Calculated properties

Measurements on InCuS2 (I-42d) find a band gap of 1.5 eV (chalcopyrite, 298 K).
Task: estimate the PBEsol0 result for chalcopyrite InCuS<sub>2</sub>.
Answer: computed energy band gap 1.72 eV